DFT results

## MoSi2 in #139, Ni atom occupying a Si lattice site
DFT-PBEsol results
remark: not checked against measurements; it's magnetic in only some functionals
formation energy relative to that of Ni's most stable site (extreme Mo-rich limit, where a native defect costs no energy): 0.00 eV
formation energy relative to that of Ni's most stable site (extreme Si-rich limit, where a native defect costs no energy): 4.40 eV
formation energy relative to that of Ni's most stable site (chemical potentials midway between their two extremes): 0.09 eV